{"compound": "Ce-doped polar orthorhombic ZrO2 (Pca2₁) with Ce on 6.25% of cation sites", "system": "+1% biaxial strain relative to the polar phase's (001) plane, lowest-energy orientation for this phase, one Zr30Ce2O64 SQS cell", "method": "HSE06 on r2SCAN+rVV10 geometries", "remark": "not checked against measurements", "calculated bandgap (counting any defect levels) [eV]": 3.95}